Calculated properties

When a neutral C vacancy (4-fold site) in ZrSiC2 (Pmc21) (32-atom cell) is calculated with GGA-PBE, the DOS near E<sub>F</sub> (about ±0.4 eV) is 0.170 states/eV per atom.

We ran GGA-PBEsol on Pd<sub>6</sub>SiGe<sub>2</sub> (P-6) and found that its DOS near E<sub>F</sub> (about ±0.4 eV) is 0.227 states/eV per atom and its formation energy referenced to the P-62m phases of Pd<sub>2</sub>Ge and Pd<sub>2</sub>Si is 5.710 meV per atom.

We ran RPBE on Ca<sub>6</sub>Cu<sub>3</sub>Al<sub>19</sub>Sn<sub>2</sub> (P2) (distant pair) and found that its DOS near E<sub>F</sub> (about ±0.4 eV) is 0.284 states/eV per atom.

We ran GGA-PBEsol on TiTaO<sub>4</sub> (I4<sub>1</sub>md) and found that its DOS near E<sub>F</sub> (about ±0.4 eV) is 0.463 states/eV per atom, its near-E<sub>F</sub> spin polarization is 58.13 % and its max. atomic spin moment m<sub>s</sub> is 0.659 μ_B.

When a neutral missing Cd atom (next to 2 S and 4 Se) in Cd<sub>2</sub>SSe (P4/mmm) (32-atom simulation cell) is calculated with PBE+D3 (remark: doubtful), the DOS near E<sub>F</sub> (about ±0.4 eV) is 0.319 states/eV per atom.

We ran BLYP on a neutral missing W atom in ZrWN<sub>2</sub> (P-6m2) (32-atom simulation cell) and found that its DOS near E<sub>F</sub> (about ±0.4 eV) is 0.387 states/eV per atom.

We ran GGA-PBEsol on a neutral N interstitial in HfTiN (Cmmm) (24-atom cell) and found that its DOS near E<sub>F</sub> (about ±0.4 eV) is 0.464 states/eV per atom.

We ran r²SCAN on VNbO<sub>4</sub> (F222) and found that its DOS near E<sub>F</sub> (about ±0.4 eV) is 0.390 states/eV per atom, its near-E<sub>F</sub> spin polarization is 91.33 % and its max. atomic spin moment m<sub>s</sub> is 1.813 μ_B.

When a Cd-on-Ca substitution in C15 CaNi<sub>2</sub> (1 of 8 replaced) is calculated with GGA-PBEsol, the DOS near E<sub>F</sub> (about ±0.4 eV) is 0.803 states/eV per atom.

When WMo<sub>3</sub> (P2/m) is calculated with LDA, the DOS near E<sub>F</sub> (about ±0.4 eV) is 0.622 states/eV per atom.

We ran r2SCAN+D3(BJ) on a S-on-As substitution (next to 3 Al and 1 Ga) in GaAlNAs (Pm) (25% S substitution) and found that its DOS near E<sub>F</sub> (about ±0.4 eV) is 0.136 states/eV per atom.

We ran r²SCAN on Hf<sub>2</sub>Zr<sub>2</sub>TiN<sub>5</sub> (C2/m) and found that its DOS near E<sub>F</sub> (about ±0.4 eV) is 0.356 states/eV per atom.

When PtAuSn8 (C222) is calculated with SCAN (remark: doubtful), the DOS near E<sub>F</sub> (about ±0.4 eV) is 0.384 states/eV per atom.

We ran GGA-PBEsol on SiGe (Fm-3m) and found that its DOS near E<sub>F</sub> (about ±0.4 eV) is 0.527 states/eV per atom.

We ran GGA-PBEsol on Au substituting for Ag (site 3 of 3) in Ag3Cu3Sn2 (Pm) (1 in 12) and found that its DOS near E<sub>F</sub> (about ±0.4 eV) is 0.246 states/eV per atom.

We ran PBE+D3(BJ) on BaAl<sub>4</sub> (I4/mmm) and found that its DOS near E<sub>F</sub> (about ±0.4 eV) is 0.265 states/eV per atom.

When a Sb-on-Se substitution (next to 3 Mo) in NbMoS<sub>2</sub>Se<sub>2</sub> (P3m1) (1 of 8 replaced) is calculated with MS2 (remark: doubtful), the DOS near E<sub>F</sub> (about ±0.4 eV) is 0.504 states/eV per atom.

We ran r²SCAN on Hf<sub>2</sub>ZrTiWN<sub>5</sub> (Imm2) and found that its DOS near E<sub>F</sub> (about ±0.4 eV) is 0.389 states/eV per atom.

When InGa<sub>3</sub>N<sub>2</sub>As<sub>2</sub> (Pm) is calculated with GGA-PBEsol, the DOS near E<sub>F</sub> (about ±0.4 eV) is 0.115 states/eV per atom and the formation energy referenced to the Pmc21 phases of In<sub>2</sub>NAs and Ga<sub>2</sub>NAs is 45 meV per atom.

We ran vdW-DF-cx on Pb substituting for Sn in bct Sn (I4/mmm) (3.12% Pb) and found that its DOS near E<sub>F</sub> (about ±0.4 eV) is 0.566 states/eV per atom.

We ran GGA-PBEsol on a neutral missing Si atom in LaZn<sub>3</sub>Si<sub>2</sub> (P6/mmm) (36-atom simulation cell) and found that its DOS near E<sub>F</sub> (about ±0.4 eV) is 0.429 states/eV per atom.

When Ti2PdNiSi4 (Pm) is calculated with r²SCAN, the DOS near E<sub>F</sub> (about ±0.4 eV) is 0.365 states/eV per atom.

When a neutral missing Si atom (next to 4 Co) in Co<sub>2</sub>NiSi<sub>6</sub> (P-3m1) (36-atom simulation cell) is calculated with LDA, the DOS near E<sub>F</sub> (about ±0.4 eV) is 0.294 states/eV per atom.

When a neutral Ti-on-Cu antisite defect in TiCu (P4/nmm) (biaxially strained by -1.5% in the (001) plane, cell of 32 atoms) is calculated with LDA, the DOS near E<sub>F</sub> (about ±0.4 eV) is 0.745 states/eV per atom.